According to rev-vdW-DF2//r²SCAN+rVV10, the reaction OH(surface) + 1/2 Cl2(g) → Cl(surface) + 1/2 O2(g) + 1/2 H2(g) on hydroxylated (010) face of beta-Ga₂O₃, originally bearing 5.8 terminal and 5.8 bridging OH per square nanometer, of which 5.8 per square nanometer are replaced by chlorine (1.37 nm^2 surface supercell) (remark: not checked against measurements) has a mean ΔE_rxn from zero up to this coverage of 1.22 eV.